Simulation summary

When the reaction CH3CH2OH* → CH3CH2O* + H* on Mo(110) precovered with 5.3 Br per nm² (1.12 nm² cell) is calculated with rev-vdW-DF2 (remark: the layer rearranges into a higher form than its reference, and a lower one may exist), the breaking O-H bond distance at the TS is 1.21 Å, the modulus of the imaginary harmonic frequency of the transition structure on a rigid slab is 1243 1/cm, the net QTAIM charge on the adsorbate in the transition state is -0.34 e and the ZPVE correction to the forward barrier height is -0.18 eV.
When the gas-phase reaction Al(CH3CH(CH2)CH3)2(acac) → Al(CH3CH(CH2)CH3)(CH3CHCH2)(acac) + CH3 (acac: acetylacetonate) is calculated with ωB97M(2)//PBE0-D3(BJ) (remark: not checked against measurements), the ΔH_298K of reaction is 355.4 kJ mol⁻¹.
We ran harmonic transition-state theory on optB88-vdW//rev-vdW-DF2 on ring opening of adsorbed cyclo[CCCH(O)CHCH] to CCHCHCH(C)O* on Ir(211) (remark: the same calculation in rev-vdW-DF2 missed its lab check on barriers) and found that its log10 of the forward rate constant in s⁻¹ at 200 °C is 4.1, its log10 of the forward rate constant in s⁻¹ at 300 °C is 5.7, its log10 of the forward rate constant in s⁻¹ at 400 °C is 6.8 and its log10 of the reverse rate constant in s⁻¹ at 300 °C is 0.5.
When the Oᵢ defect in Al3 Zr1 in No. 139 (Strukturbericht D0_23) is calculated with r2SCAN meta-GGA, the relaxation volume in a 200-site supercell is 10.7 Å3, the shortest defect–Al distance is 1.82 Å and the Q_Bader(O), defect atom is -1.85 e.
When the gas-phase reaction Al(OiPr)3 → Al(OiPr)2 + OiPr is calculated with a collision-limit estimate on CCSD(T)//PBE0-D3(BJ) (remark: not checked against measurements), the upper bound on log10(k∞/s⁻¹) at 200 °C is -33.3, the upper bound on log10(k∞/s⁻¹) at 300 °C is -23.7 and the upper bound on log10(k∞/s⁻¹) at 400 °C is -17.0.
When the gas-phase dissociation SnCl2(OH2)⁻ (in loosely held pieces) → SnCl(OH2)⁻ (as loosely held pieces) + Cl is calculated with ωB97M-V//ωB97X-D3(BJ) (remark: not checked against measurements), the D(0 K) is 4.25 eV.
We ran PBE0-D3(BJ) on r²SCAN+rVV10 geometries on one Ar atom in amorphous H₁₂Si₁₀₈ (a-Si:H, 10 at.% H) (lowest-energy solute site in one amorphous cell, centred 2.31 Å from the nearest atom of the solute-free host, minimum solute–host separation r(Ar–H) = 2.47 Å) (remark: not checked against measurements; a learned potential made the glass) and found that its E(host + dissolved gas) − E(host) − E(free gas) is 0.05 eV.
When the Bᵢ defect in periclase (MgO) (at the global minimum of its migration energy profile) is calculated with GGA-PBEsol (remark: not checked against measurements), the relaxation volume at charge -1, Fermi level at the top of the valence band is 24.9 Å3 and the defect relaxation volume in charge state -1 at EF = E_CBM is 15.1 Å3.